Compound, Space group, Case, Theory, Volume [Å³/atom]
AgAu7, Pmmm, +1.5% uniaxial strain along [001], PBE, 17.9